First-principles data

| formula | system | functional | remark | E_th (thermochemical, 0 K) [eV] |
|---|---|---|---|---|
| dissociative attachment process e + ZrH₃ → H + ZrH₂⁻ in the gas phase | - | ωB97M-V//ωB97X-D3(BJ) | not checked against measurements | 2.42 |
| electron-induced dipolar dissociation of gaseous HfCl₂(NH₃) into Cl⁻ and HfCl(NH₃)⁺ | - | CCSD(T)//ωB97X-D3(BJ) | not checked against measurements | 7.26 |
| gas-phase dissociative ionization e⁻ + GeMe3(NH2) → GeMe3 + NH2⁺ + 2 e⁻ | - | ωB97M-V//ωB97X-D3(BJ) | not checked against measurements | 14.90 |
| gas-phase dissociative ionization e⁻ + ZnMe(SMe) → ZnMe⁺ + SMe + 2 e⁻ | - | PBE0-D3(BJ)//ωB97X-D3(BJ) | not checked against measurements | 10.61 |
| the gas-phase dissociative electron attachment e⁻ + AlHI2 → AlI2⁻ + H | - | CCSD(T)//ωB97X-D3(BJ) | not checked against measurements | 0.76 |
| the gas-phase dissociative electron attachment e⁻ + IrCl3(NH2) → IrCl3 + NH2⁻ | - | r2SCAN-D4//ωB97X-D3(BJ) | not checked against measurements | 2.14 |
| the gas-phase dissociative ionization e⁻ + Zr(SH)3 → Zr(SH)2 + SH⁺ + 2 e⁻ | - | CCSD(T)//ωB97X-D3(BJ) | not checked against measurements; a ground state's spin is unsure | 14.40 |
| the gas-phase dissociative electron attachment e⁻ + TiF4(SMe2) → TiF3(SMe2) + F⁻ | - | B2GP-PLYP-D3(BJ)//ωB97X-D3(BJ) | not checked against measurements | 2.07 |
| the gas-phase dissociative ionization e⁻ + IrF2Cl2 → IrF2Cl + Cl⁺ + 2 e⁻ | - | CCSD(T)//ωB97X-D3(BJ) | not checked against measurements | 15.36 |
| the gas-phase dissociative electron attachment e⁻ + Hf(NEt2)4 → Hf(NEt2)3⁻ + NEt2 | - | ωB97M-V//ωB97X-D3(BJ) | not checked against measurements | 4.12 |
| gas-phase dissociative ionization e⁻ + Hdmpd → (CH3)2CCHC(CH2)2 + H⁺ + 2 e⁻ | parent molecule: 2,4-dimethyl-1,3-pentadiene | PBE0-D3(BJ)//ωB97X-D3(BJ) | - | 17.24 |
| gas-phase dissociative ionization e⁻ + LaHEt2 → LaEt2 + H⁺ + 2 e⁻ | - | CCSD(T)//ωB97X-D3(BJ) | not checked against measurements | 16.57 |